Task: estimate the HSE06 result for monoclinic GaVO4 (C2/m).
Answer: theoretical least direct gap 3.84 eV